AlN (aluminum nitride), substitutional platinum on the aluminum site, M_tot = 1 μ_B at q = +2, M_tot = 2 μ_B at q = +1 by DD-r2SCAN => ε(2+/1+) − E_v 1.03 eV, E_c − ε(2+/1+) 5.62 eV